Simulation summary

NaPtO(SO4) [C2/c]
functional: HSE06
largest unsigned sphere-projected magnetic moment among platinum sites: 0.29 Bohr magnetons

Ba6Ag3Zn [#11]
functional: r²SCAN
formation energy from the elements: -0.15 eV/atom

Ca2PtCu2 [#71]
functional: r²SCAN
formation energy from the elements: -0.47 eV/atom

Fe4Pt5Au [P4/mmm]
functional: r²SCAN
small-sphere absorption in water over the 400–700 nm range: 13 μm²/μm³
small-sphere absorption in water over the 700–1350 nm range: 5.2 μm²/μm³

Ag3BS3 [#15]
functional: HSE06
computed band gap: 2.11 eV

Cs3SrPu2Br9 [#164]
functional: r2SCAN+rVV10
minimum plutonium–bromine bond distance d_min: 2.93 Å
minimum strontium–bromine bond distance d_min: 2.95 Å
minimum cesium–bromine bond distance d_min: 4.12 Å

Ce5Ga2Ge [#140]
functional: r²SCAN
average Ce Bader charge: 0.92 e
average Ga Bader charge: -1.42 e
average Ge Bader charge: -1.74 e

cubic K2LiAlF6 [Fm-3m]
functional: r²SCAN
average K Bader charge: 0.89 e
average Li Bader charge: 0.93 e
average Al Bader charge: 2.63 e
average F Bader charge: -0.89 e

Ti2Pd3 [#63]
functional: r²SCAN
average atomic basin volume of titanium from Bader analysis: 10.0 Å3
average atomic basin volume of palladium from Bader analysis: 19.0 Å3

cubic SrSnO3 [Pm-3m]
functional: r²SCAN
11 component of the elastic stiffness tensor in Voigt notation: 323 GPa
12 component of the elastic stiffness tensor in Voigt notation: 88.5 GPa
44 component of the elastic stiffness tensor in Voigt notation: 92.8 GPa

Ba3NpTi2O9 [P-3m1]
functional: r2SCAN+U
barium 5p occupation number per atom: 5.9
mean energy of the filled barium 5p states measured from the valence band edge: -11.86 eV
neptunium 6d occupation number per atom: 1.5
mean energy of the filled neptunium 6d states measured from the valence band edge: -4.01 eV
neptunium 5f occupation number per atom: 3.8
mean energy of the filled neptunium 5f states measured from the valence band edge: -1.01 eV

SrPt5Ga2 [#71]
functional: r²SCAN
resistivity–mean free path product along the worst axis: 25.3 ×10⁻¹⁶ Ω m²